Calculated properties

a-GaZnO (Ga:Zn = 1:1), O atom (neighbours Ga at 1.91 Å (which has 4 O), Ga at 1.92 Å (4 O), Zn at 1.98 Å (4 O), Zn at 2.25 Å (4 O)), quenched, defect-free, sample ID 2, 1 eV broadening applied, energy calibrant: measured ZnO peak / r2SCAN with half a core hole (remark: not checked against measurements; a learned potential made the glass) / peak cross-section of the O K-edge absorption (1st of 3 peaks) 1.32 Mb / peak cross-section of the O K-edge absorption (2nd of 3 peaks) 0.54 Mb / peak cross-section of the O K-edge absorption (3rd of 3 peaks) 0.45 Mb
3C-SiC (F-43m), Co on Si's site, net spin 0 μB at charge +1 and 1 μB at charge 0 / HSE06 / mass-weighted displacement ΔQ between the charge states (+1/0) 0.84 amu^½ Å / largest displacement of an atom between the charge states (+1/0) 0.11 Å
alpha-alumina, Zr–Si defect pair (Zr_Al–Si_Al), charge +1, spin 1/2, about C1 symmetry, nucleus: O with 4 Al at 1.89 to 1.99 Å, 3.05 Å from the atom with the most spin / r2SCAN on HSE06 geometries (remark: this charge is never the stable one; in a test radical the isotropic part was over 25% off the all-electron value) / isotropic ¹⁷O hyperfine coupling a -11.8 MHz / axial ¹⁷O hyperfine coupling b (A∥ = a + 2b) -1.33 MHz
CH3CH2OH* → CH3CHOH* + H* on Ru(0001) at a MeCp precoverage of 1.9 nm⁻², simulation cell of 1.59 nm² in the surface plane / optB88-vdW//rev-vdW-DF2 (remark: the same calculation in rev-vdW-DF2 missed its lab check on clean surfaces' barriers) / activation barrier from the adsorbed reactant 0.99 eV / reverse activation barrier from the separately adsorbed products 1.03 eV
a-InGaO (In:Ga = 1:5), Ga atom (bonded to 4 O; 2.66 Å from the defect) at interstitial H (charge +1; as a hydroxyl; nearest metals Ga at 2.4 Å, Ga at 2.5 Å, In at 2.5 Å, Ga at 2.7 Å and Ga at 3.3 Å) / r2SCAN (remark: such values missed their lab check; a learned potential made the glass) / quadrupole coupling C_Q of ⁷¹Ga -19.0 MHz / field-gradient asymmetry η 0.72
HF-adsorbed rutile GeO2(110) (surface density 8.4 HF nm⁻², no preadsorbed species), reaction HF(g) → HF(surface, split or whole), lateral cell area of 1.07 nm² / (RPA+rSE)@PBEsol//r2SCAN+rVV10 (remark: not checked against measurements; sensitive to the slab's thickness) / mean reaction energy (from zero up to this coverage) -1.23 eV
Si(100)-(2×1):F with F–Si–Si–F dimers, C atom (bonded to 3 H and N; C-N 1.45 Å; one of 4 alike) of intact adsorbed ZrCp(NMe2)3, adsorbed at a surface density of 0.85 × 10¹⁴ per cm² / HSE06 ΔSCF on r2SCAN+rVV10 geometries (remark: not checked against measurements; at best metastable, as a reacted form is lower) / core-level C 1s binding-energy shift (relative to C bonded to 3 H and N in gaseous ZrCp(NMe2)3) 0.65 eV
beta-Ga2O3 (C2/m), Be on Ga's site next to Li on Ga's site, in its lowest form at each charge / HSE06 (remark: not checked against measurements) / lowest principal value of the elastic dipole (positive if it expands the crystal) (charge -1, Fermi level at the valence band top) -0.9 eV / middle principal value of the elastic dipole (positive if it expands the crystal) (charge -1, Fermi level at the valence band top) 0.6 eV / highest principal value of the elastic dipole (positive if it expands the crystal) (charge -1, Fermi level at the valence band top) 2.7 eV
monoclinic hafnium oxide, H–W defect pair (H_i–W_Hf), spin-polarized, total moment 1 μB at charge state +2 and 2 μB at charge state +1, not the lowest-energy structure but a metastable one at charge state +1 / HISS (remark: the pair isn't bound at some charges; the host also self-traps holes; such values missed their lab check) / emission width at 0 K (hole capture at charge +1) 0.57 eV
amorphous In-Ga-Zn-O (In:Ga:Zn = 3:2:1), O atom (bonded to 2 In, 1 Ga and 1 Zn at 1.90 to 2.21 Å), defect-free quenched configuration #3 / LAK on r2SCAN geometries (remark: such values missed their lab check; a learned potential made the glass) / quadrupole coupling C_Q of ¹⁷O 2.49 MHz
a bilayer of WSSe (Se-W-S from the bottom) on WSSe (S-W-Se from the bottom) in AbA AbA stacking, at +4% biaxial strain, sites lettered from the bottom, anions in capitals / optB86b-vdW (remark: not checked against measurements; sensitive to the choice of valence shells) / energy relative to AbA BcB stacking 74.88 meV per unit cell / interlayer spacing between the facing atomic planes 3.812 Å
gaseous InC7H17O2 in the saturated vapor over solid In2(mmp)2(Me)4, molecular crystal in the P21/c structure, primitive cell of 2 formula units / r2SCAN-D4//rev-vdW-DF2 (remark: the same calculation in rev-vdW-DF2 missed its lab check on differences between like compounds; melting and decomposition are ignored; this method overstates metal-organics' vapor pressures, on average over tenfold) / mole fraction (at the temperature where the vapor pressure is 1 Torr) 9.5e-07
gas-phase dissociative electron attachment e⁻ + TeCl(OSiMe3) → TeCl + OSiMe3⁻ / ωB97M-V//ωB97X-D3(BJ) (remark: not checked against measurements) / thermochemical threshold energy at 0 K -0.10 eV
shorted capacitor of polar (Pca21) Hf0.5Zr0.5O2 (001) on Ti-ended TiN(111) and under Ir(111), 8 cation planes thick, ordered alloy, rock-salt TiN and fcc Ir strained to fit the film, abrupt single-domain model, polarization counted from cubic fluorite, polarized away from the top interface, planes counted from the interface that the polarization points away from / r2SCAN+rVV10 (remark: not checked against measurements; the top electrode is strained by up to 6.9%; the film became distorted at an interface) / density of states at the Fermi level in cation plane 7 0.033 per eV per cation / density of states at the Fermi level in cation plane 8 0.28 per eV per cation
rutile SnO2 (P42/mnm), Al on Sn's site next to Al on Sn's site, charge -1, spin 1/2, about Cs symmetry, nucleus: Sn with 6 O at 2.06 to 2.09 Å, 4.67 Å from the atom with the most spin / PBEsol on HSE06 geometries (remark: the isotropic part lacks core polarization) / isotropic ¹¹⁹Sn hyperfine coupling a 35.5 MHz / axial ¹¹⁹Sn hyperfine coupling b (A∥ = a + 2b) 0.56 MHz
Al (Fm-3m), dissolved Cu / r2SCAN (remark: this method missed its lab check on differences between solutes) / equilibrium activation energy of diffusion by vacancies, from its most stable site 1.38 eV
baddeleyite (zirconia), Si–F defect pair (Si_Zr–F_O), charge 0, spin 1/2, on the O site with 4 Zr at a mean 2.21 Å, about C1 symmetry, nucleus: O with 1 Si at 1.68 Å and 2 Zr at 2.15 Å, 1.68 Å from the atom with the most spin / HSE06 (remark: this charge is never the stable one) / isotropic ¹⁷O hyperfine coupling a -28.3 MHz / axial ¹⁷O hyperfine coupling b (A∥ = a + 2b) -7.95 MHz / quadrupole coupling eQVzz/h of ¹⁷O 2.38 MHz / field-gradient asymmetry η 0.85 / net spin on the atom (in its Voronoi cell) 0.046 electrons / net s spin on the atom (in its PAW sphere) 0.003 electrons
a-InZnO (In:Zn = 1:2), Zn atom (bonded to 4 O; 3.69 Å from the defect) at interstitial H (charge -1; as a hydroxyl; nearest metals Zn at 2.2 Å, Zn at 2.5 Å, Zn at 2.6 Å, In at 2.8 Å and In at 2.9 Å) / r2SCAN (remark: such values missed their lab check; a learned potential made the glass; it may ionize in a larger cell; metals trap two of the electrons, and in HSE06 such forms are almost never as stable as charge +1) / quadrupole coupling C_Q of ⁶⁷Zn 19.0 MHz / field-gradient asymmetry η 0.46
surface decomposition of Al(C2H5)F* to Al(C2H5)* + F* on the Al termination of Ni2Al3(10-11) / rev-vdW-DF2 / Al-F distance in the transition state (breaking bond) 2.61 Å / magnitude of the transition state's imaginary frequency (rigid slab) 59 cm-1 / net Bader charge on the adsorbate in the transition state -0.49 e / zero-point correction to the forward barrier -0.01 eV
amorphous In-Ga-Zn oxide (In:Ga:Zn = 1:3:6), Zn atom (with a share of the trapped electrons; neighbours O at 1.96, 2.07 and 2.26 Å; nearest metal Zn at 2.45 Å; 1.64 Å from the defect) at an O vacancy (charge 0; the missing O was bonded to 4 Zn; nearest metals Zn at 1.6 Å, Zn at 1.8 Å, Zn at 1.8 Å, Zn at 2.9 Å and Zn at 3.1 Å) / HSE06 on r2SCAN geometries (remark: such values missed their lab check; a learned potential made the glass) / quadrupole coupling C_Q of ⁶⁷Zn 22.3 MHz / field-gradient asymmetry η 0.83
diffusion of the pair of substitutional P and a vacancy on Ni sites along the Σ9 (221)[1-10] symmetric tilt grain boundary in CsCl-type NiAl / PBEsol (remark: not checked against measurements) / segregation energy from the same defect in bulk NiAl (negative if bound) -1.78 eV
interstitial H near the interfaces of the Hf0.5Zr0.5O2/SiO2 stack on Si(001), 3.1 Å into the amorphous Hf0.5Zr0.5O2 from interface 2, the first interface of SiO2 with Hf0.5Zr0.5O2, bonded to 1 O at charge +1, bonded to 2 Hf + 1 Zr at charge -1 / HSE06 (remark: one site in one model; the H stays a proton, with its electrons on the stack's own atoms; this method missed its lab check) / isotropic Zr-91 hyperfine coupling of the atom with the most spin (charge state 0) -93.3 MHz
a-InGaO (In:Ga = 3:1), In atom (with a share of the trapped electrons; neighbours O at 2.08, 2.12, 2.17, 2.26 and 2.28 Å; nearest metal In at 2.71 Å; 2.68 Å from the defect) at interstitial H (charge -1; as a hydroxyl; nearest metals In at 2.4 Å, Ga at 2.6 Å, In at 2.6 Å, In at 2.7 Å and In at 2.8 Å) / r2SCAN (remark: such values missed their lab check, which had only other elements; a learned potential made the glass; it may ionize in a larger cell; metals trap two of the electrons, and in HSE06 such forms are almost never as stable as charge +1) / quadrupole coupling C_Q of ¹¹⁵In -192 MHz / field-gradient asymmetry η 0.31
amorphous SiO2 with 4.1 F per nm², etch step (*O)3SiF + HF(g) + HF(g) → (*O)2SiF2 + *OH + HF(g) (HF breaking the Si-O back bond, with a second HF as the proton's relay), at the Si that starts bonded to F at 1.56, O at 1.61, O at 1.62 and O at 1.64 Å, whose 1.64 Å bond breaks, 1.45 nm² cell / transition-state theory on rev-vdW-DF2//r2SCAN+rVV10 (remark: r2SCAN+rVV10 missed its lab check on barriers; one patch of a glass that a learned potential made; one site of one small amorphous model; the surface is metastable, as it has a lower form) / log10 of the rate constant of crossing the barrier in s⁻¹ (from the adsorbed state, 25 °C) -0.9 / log10 of the rate constant of crossing the barrier in s⁻¹ (from the adsorbed state, 250 °C) 4.6 / log10 of the rate constant of crossing the barrier in s⁻¹ (from the adsorbed state, 600 °C) 7.4
MgO (magnesium oxide), B on the O site (B_O) / r2SCAN with HSE06 band edges (remark: an unsure finite-size correction; the host's gap may be too narrow; the carriers probably lie mostly on the host's atoms) / transition level above valence band (+5/+4) 1.28 eV / transition level below conduction band (+5/+4) 5.25 eV
the gas-phase oxidative addition RhCl(CO) + HF → RhHClF(CO) / r2SCAN-D4//ωB97X-D3(BJ) (remark: the same calculation in ωB97M-V missed its lab check on activation energies) / activation enthalpy at 298 K (from separated reactants, triplet path) 100.5 kJ/mol
GaAs (gallium arsenide), Fe interstitial (Fe_i), charge +1, spin 3/2, about C3v symmetry, nucleus: Ga with 4 As at 2.41 to 2.53 Å and 1 Fe at 2.56 Å, 2.56 Å from the atom with the most spin, mean of 3 alike / PBEsol on HSE06 geometries (remark: the isotropic part lacks core polarization) / isotropic ⁶⁹Ga hyperfine coupling a -24.7 MHz / axial ⁶⁹Ga hyperfine coupling b (A∥ = a + 2b) -1.58 MHz
a-GaZnO (Ga:Zn = 1:5), Zn atom (bonded to 4 O; 3.09 Å from the defect) at an O vacancy holding one H (charge +1; as H on metal; the missing O was bonded to 1 Ga and 3 Zn; nearest metals Zn at 1.9 Å, Ga at 2.0 Å, Zn at 2.0 Å, Zn at 2.4 Å and Zn at 3.1 Å) / r2SCAN (remark: not checked against measurements; a learned potential made the glass; without the cell's charged background, about 0.2 eV higher per unit of positive charge; with the core hole its sign may differ) / initial-state Zn 1s binding-energy shift (relative to its element's mean in the defect-free film) 0.05 eV / initial-state Zn 1s binding-energy shift (relative to the same atom without the defect) -0.09 eV
wurtzite ZnO with 4.17% of the anions replaced by Se, mechanically free, Zn48O46Se2 cell, homogeneous polarity inversion along the layered hexagonal pathway / r2SCAN (remark: the same calculation in r2SCAN+rVV10 missed its lab check; real films switch at far lower fields) / intrinsic coercive field from the path's steepest slope (forward) 22.9 MV/cm / intrinsic coercive field from the path's steepest slope (backward) 22.9 MV/cm
clean (100) surface of germanium with p(2×2) ordering of buckled dimers, C atom (in C2H5; bonded to 3 H and C; one of 2 alike) of the adsorbed product of the step ZnEt* → Zn* + Et* (earlier: ZnEt2 dissociates at its bond to Et), adsorbed at a surface density of 0.78 × 10¹⁴ per cm² / r2SCAN ΔSCF on r2SCAN+rVV10 geometries (remark: not checked against measurements; the product may have lower forms) / core-level C 1s binding-energy shift (relative to C bonded to 3 H and C in gaseous ZnEt2) -0.86 eV / initial-state part of the C 1s shift (relative to C bonded to 3 H and C in gaseous ZnEt2) 0.94 eV / final-state (screening) part of the C 1s shift (relative to C bonded to 3 H and C in gaseous ZnEt2) -1.80 eV
BN (boron nitride) (F-43m), vacancy–Be defect pair (V_N–Be_B), charge +1, spin 1/2, about C3v symmetry, nucleus: B with 4 N at 1.55 to 1.61 Å, 2.4 Å from the atom with the most spin, mean of 3 alike / PBEsol on HSE06 geometries / isotropic ¹¹B hyperfine coupling a 3.84 MHz / axial ¹¹B hyperfine coupling b (A∥ = a + 2b) 0.83 MHz / quadrupole coupling eQVzz/h of ¹¹B 0.68 MHz / net spin on the atom (in its Voronoi cell) 0.006 electrons
AlAs (F-43m) with Mg on 3.12% of the Al sites (6.8×10²⁰ cm⁻³), periodic array of neutral dopants, at the undoped r2SCAN lattice, no spin-orbit coupling / LAK on r2SCAN geometries (remark: not checked against measurements) / dopant scattering potential for holes (rms matrix element times cell volume, between states 0.55 Å⁻¹ apart and 0.17 eV from the band edge) 62 eV Å³